Computed values

Al₃Ga₃S₆SeTe₂ (space group #8) by HSE06 => AlGaS₂Se–AlGaS₂Te mixing energy (Cm endmembers as reference) 0.688 meV per atom